We ran r²SCAN+rVV10 on the band of the bend of CH bonded to two C and Ru (mixed with the C-C stretch of CH bonded to two C and Ru; the highest in wavenumber of 5 such; 2 modes per cell) at the reacting site before the step O-Ru(C5H5)* + HCOOH → O-Ru(O2CH)* + CpH (earlier: RuCp2 binds at O-H and loses Cp as CpH) on SiO2(101) (α-cristobalite, 4.9 single silanols/nm²) (cell covering 1.6 square nanometres) (remark: such values missed their lab check in r2SCAN+rVV10) and found that its ν̃_harm of the band's lowest-wavenumber component is 1407 1/cm and its upper end of the band's harmonic frequency range is 1427 1/cm.
When the band of the skeletal bend at CH bonded to two C (mixed with the C-C stretch of CH bonded to two C; 2 modes per cell) at the reacting site after the step Si-H* + SiPh(OMe)3 → Si-SiPh(OMe)2* + MeOH on hydrogen-terminated silicon (100)-(2×1) with one hydrogen atom at each end of every dimer (cell covering 1.2 square nanometres) is calculated with r²SCAN+rVV10 (remark: the product may have lower forms), the ν̃_harm of the band's lowest-wavenumber component is 1018 1/cm and the upper end of the band's harmonic frequency range is 1051 1/cm.
When the band of the C-H stretch of CH3 bonded to C (the lower in wavenumber of 2 such; 2 modes per cell) at the reacting site after the step SiH3(NiPr2) → SiH3* + NiPr2* on bare (110)-oriented Mo (cell covering 1.1 square nanometres) is calculated with r²SCAN+rVV10 (remark: such values missed their lab check in r2SCAN+rVV10; the product may have lower forms), the ν̃_harm of the band's lowest-wavenumber component is 2914 1/cm and the upper end of the band's harmonic frequency range is 2938 1/cm.
When the band of the symmetric Ga-N stretch of N bonded to three Ga and Hf (mixed with the skeletal bend at Ga bonded to four N; 2 modes per cell) at the reacting site after the step Hf(NMe2)4 → Hf(NMe2)3* + NMe2* on bare GaN(10-10) surface with no adsorbates (cell covering 1.0 square nanometres) is calculated with r²SCAN+rVV10 (remark: the product may have lower forms), the ν̃_harm of the band's lowest-wavenumber component is 441 1/cm and the upper end of the band's harmonic frequency range is 446 1/cm.